crystal & symmetry & system & method & remark & result \\
\hline
tetragonal (P42/nmc) Hf0.5Zr0.5O2 with La on 6.25% of the cation sites and compensating vacancies on 1.56% of the O sites & - & clamped to the polar phase's (001) plane at -2% biaxial strain, in its own lowest orientation, one quasi-random Hf15Zr15La2O63 cell & PBEsol & not checked against measurements & theoretical band-gap energy (counting any defect levels) 3.86 eV \\
cobalt substituted for silicon at the (110) twin boundary in MnP-structured NiSi & - & one solute atom per 0.68 nm² & PBEsol & not checked against measurements & energy change on moving the solute from a substitutional site in bulk NiSi to the most stable segregation site -1.12 eV \\
gas-phase DEA reaction VO(OH)$_{2}$ + e⁻ → V(OH)$_{2}$ + O⁻ & - & - & ωB97M-V//ωB97X-D3(BJ) & not checked against measurements; unsure, as CCSD(T) disagrees & thermochemical onset at 0 K 4.28 eV \\
interstitial H at a Σ11 (113)[1$\bar{1}$0] symmetric tilt grain boundary in C1-structured CoSi$_{2}$ & - & one solute atom per 0.94 nm² & r2SCAN & not checked against measurements; the host has moments that may be an artifact; the fracture surfaces are metastable & Rice-Wang ΔW$_{sep}$ per solute, most favorable free-surface site on either side of the fracture (< 0 embrittling) -0.90 eV; change in the Griffith work of interfacial separation due to the solute (most stable site on either fracture surface) -0.15 J/m2; fracture-surface segregation energy, lowest over the sites of both surfaces, relative to interstitial solute in bulk CoSi$_{2}$ (negative = attractive) -1.41 eV \\
AlCl₂ adspecies on the Al termination of RuAl(100) & - & - & rev-vdW-DF2 & - & Bader charge on the adsorbate (net) 0.23 e; ΔΦ upon adsorption (1 adsorbate per 1.07 nm²) 0.55 eV; highest unscaled harmonic adsorbate frequency ω$_{max}$ 476 1/cm \\
hafnon (hafnium silicate) & - & Si vacancy, in its lowest form at each charge & HSEsol & the supercell may bias an open shell's anisotropy; not checked against measurements & change in formation energy per unit tensile biaxial strain in the (001) plane for charge state -1 with the Fermi level at the valence band maximum -100 meV/%; dE_f/dε for uniaxial stress ∥ [100] (ε > 0 in tension, q = -1, E$_{F}$ = E$_{VBM}$, min. over orientations) -56 meV/%; strain coefficient of the formation energy (tension positive) for uniaxial loading along [100] with free lateral relaxation, most positive over orientations, charge -1, Fermi level at E$_{V}$ -38 meV/% \\
InGaZnO$_{4}$ with an amorphous structure & - & O atom (neighbours Ga at 1.91 Å (which has 5 O), Zn at 2.01 Å (4 O), In at 2.17 Å (5 O), In at 2.21 Å (5 O); 2.6 Å from the defect) at an O vacancy (charge +2; the missing O was bonded to 2 In, 1 Ga and 1 Zn; nearest metals In at 2.3 Å, Zn at 2.4 Å, In at 2.5 Å, Ga at 2.8 Å and Zn at 3.3 Å), 1 eV broadening, energy scale calibrated to ZnO's measured peak & r2SCAN with a full core hole & not checked against measurements; a learned potential made the glass & peak absorption cross section at the oxygen K edge (1st peak out of 2) 1.34 Mb; maximum cross-section σ$_{max}$ of O K-edge absorption peak 2 of 2 0.76 Mb \\
gaseous Rh(CO)2(NO) & - & name: dicarbonyl(nitrosyl)rhodium & binary-encounter-Bethe (BEB) theory on Hartree-Fock orbitals with an ωB97M-V threshold & not checked against measurements; Hartree-Fock's electronic state may differ from DFT's & total EI cross section (70 eV) 12.5 Å²; total EI cross section (100 eV) 12.8 Å²; total EI cross section (200 eV) 11.1 Å²; total EI cross section (500 eV) 6.97 Å²; total EI cross section (1000 eV) 4.35 Å² \\
diamond cubic silicon & Fd$\bar{3}$m & interstitial C complexed with B at a substitutional site, charge 0, spin 1/2, about C2v symmetry, nucleus: Si with 1 C at 1.87 Å and 3 Si at 2.34 to 2.44 Å, 1.87 Å from the atom with the most spin, mean of 2 alike & PBEsol on HSE06 geometries & - & atomic spin population (Voronoi partitioning) 0.017 electrons \\
reaction PtCl(CO)$_{2}$(g) + e⁻ → PtCl(CO)⁻(g) + CO(g) & - & - & B2GP-PLYP-D3(BJ)//ωB97X-D3(BJ) & not checked against measurements & thermochemical onset at 0 K -2.72 eV \\
Zr2Cu & C2/m & r2SCAN structure, axes b < c < a & HSE06 + Boltzmann transport with a constant mean free path & not checked against measurements & transverse orbital magnetoresistance ratio averaged over three axes for field times mean free path of 100 T nm 1.9 %; transverse orbital magnetoresistance ratio averaged over three axes for field times mean free path of 1000 T nm 49 %; longitudinal Lorentz-force magnetoresistance Δρ/ρ$_{0}$ (three-axis mean, B × mean free path = 100 T nm) 1.1 %; longitudinal Lorentz-force magnetoresistance Δρ/ρ$_{0}$ (three-axis mean, B × mean free path = 1000 T nm) 24 % \\
methylated amorphous SiO2 (a model of SiOCH), with 2.8 Si-CH3 and 1.4 OH per nm², carrying the product of O-H* + MoOF4 → O-MoOF3* + HF & - & H2 adsorbed, 1.45 nm² cell & r2SCAN+rVV10 & one patch of a glass that a learned potential made; the reference surface relaxed to a lower form; the slab may have a lower form & supercell dipole moment change due to adsorption, positive when the positive end points to the vacuum -0.13 e Å; ΔE$_{ZPE}$ of adsorption 0.09 eV; harmonic-limit adsorption entropy at 250 °C, 1 bar -92 J/(mol K) \\
fcc scandium dihydride & - & r2SCAN structure & LAK + Boltzmann transport with a constant mean free path & not checked against measurements & transverse orbital magnetoresistance ratio averaged over three axes for field times mean free path of 100 T nm 0.047 %; transverse orbital magnetoresistance ratio averaged over three axes for field times mean free path of 1000 T nm 4.2 %; longitudinal Lorentz-force magnetoresistance Δρ/ρ$_{0}$ (three-axis mean, B × mean free path = 100 T nm) 0.058 %; longitudinal Lorentz-force magnetoresistance Δρ/ρ$_{0}$ (three-axis mean, B × mean free path = 1000 T nm) 4.9 % \\
amorphous In-Ga-Zn oxide (In:Ga:Zn = 2:1:1) & - & O atom (bonded to 3 In and 1 Ga; 2.43 Å from the defect) at an O vacancy (charge +2; the missing O was bonded to 2 In and 1 Ga; nearest metals In at 2.3 Å, Ga at 2.4 Å, In at 2.4 Å, In at 2.7 Å and Ga at 3.5 Å) & HSE06 on r2SCAN geometries & such values missed their lab check; a learned potential made the glass; includes a lasting rearrangement of the glass & oxygen-17 quadrupolar coupling C_Q 3.89 MHz \\
CN adsorbed on the mixed aluminum/nickel-terminated (110) face of NiAl already covered with 10.7 oxygen atoms per square nanometer & - & 0.94 nm² cell & optB88-vdW//rev-vdW-DF2 & the same calculation in rev-vdW-DF2 missed its lab check on clean surfaces; the surface itself rearranges & formation energy relative to CH$_{4}$(g), NH$_{3}$(g) and H$_{2}$(g) 2.44 eV; coverage-induced change in adsorption energy from the clean surface (positive if weaker) 0.25 eV \\
one additional H atom incorporated in an amorphous MoN matrix & - & in one cell, at the highest saddle of the easiest endless path, with nearby atoms N 1.39, Mo 1.91, Mo 1.91 Å away, without zero-point energy & r2SCAN & not checked against measurements; an unconverged hop may be higher; for H in metallic glasses such barriers are mostly above the measured ones; a learned potential made the glass & per-atom permeation barrier relative to gaseous H$_{2}$ 0.83 eV; activation barrier for diffusion 1.19 eV \\
hydroxylated m-HfO$_{2}$($\bar{1}$11) surface (OH coverage: 2.3 nm⁻² terminal, 2.3 nm⁻² bridging) & - & band of the O-H stretch of hydrogen-bonded OH bonded to two Hf (the highest in wavenumber of 3 such; one mode per cell) at the reacting site after the step (O)2HfCl2* + H2O → (O)2HfCl(OH)* + HCl (earlier: HfCl4 binds at O-H and loses Cl as HCl, then the grafted group loses Cl as HCl to another O-H), 1.3 nm² cell & rev-vdW-DF2 & not checked against measurements; the product may have lower forms & I$_{IR}$ per cell (E ⊥ surface) 16 km/mol \\
wurtzite aluminum nitride & P6$_{3}$mc & Re replacing Al, charge 0, atom: N with 3 Al at 1.87 to 1.88 Å and 1 Re at 2.01 Å, 2.0 Å from the defect & r2SCAN ΔSCF & such values missed their lab check & ΔBE(N 1s) vs. defect-free bulk 0.07 eV; initial-state contribution to the N 1s core-level shift relative to the perfect crystal 0.40 eV; final-state contribution to the N 1s core-level shift relative to the perfect crystal -0.33 eV \\
electron-induced heterolytic cleavage of gas-phase FeF into the Fe cation and the F anion & - & - & r2SCAN-D4//ωB97X-D3(BJ) & not checked against measurements; a ground state's spin is unsure & thermochemical onset at 0 K 9.51 eV \\
LuGe2 & Cmcm & r2SCAN structure, axes c < a < b & r2SCAN + Boltzmann transport with a constant mean free path & this method missed its lab check; so anisotropic that a polycrystal's value can lie far from the mean & apparent Hall density at T = 295 K based on the magnitude of the average R$_{H}$ 2.13 ×10²² cm⁻³; Hall mobility at 295 K divided by the mean free path in nm 2.27 cm²/Vs \\
a-InGaZnO (In:Ga:Zn = 4:2:3) & - & O atom (bonded to 2 In and 1 Zn at 1.90 to 2.10 Å), defect-free, quenched sample 6 & LAK on r2SCAN geometries & such values missed their lab check; a learned potential made the glass & oxygen-17 quadrupolar coupling C_Q 5.62 MHz \\
cyclo[CH2CH2CH2CH2CH] adsorbed on Al-terminated γ-TiAl(110) & - & - & RPBE//rev-vdW-DF2 & the same calculation in rev-vdW-DF2 missed its lab check & E$_{f}$ (vs. CH$_{4}$(g), H$_{2}$(g)) 5.17 eV \\
(40$\bar{4}$3) twin boundary of MoP in its WC-type structure & - & - & RPBE & not checked against measurements & GBE (grain boundary energy) 1.558 J/m2 \\
Ga$_{2}$O$_{3}$ with an amorphous structure & - & O atom (of those within 4 Å) whose 1s level changes most at an O vacancy holding one H (charge -1; with two electrons trapped on metals) & HSE06 on r2SCAN geometries & such values missed their lab check; a learned potential made the glass; some sites include a lasting rearrangement of the glass; most sites are probably less stable than at charge +1 & unsigned ¹⁷O QCC (C_Q), avg. of 12 sites 5.26 MHz; minimum magnitude of the ¹⁷O quadrupolar coupling constant C_Q over 12 sites 3.10 MHz; largest absolute ¹⁷O NQCC (C_Q) of 12 oxygen sites 7.52 MHz; 1σ width of the distribution of oxygen-17 quadrupolar coupling (C_Q) magnitudes over 12 sites 1.14 MHz \\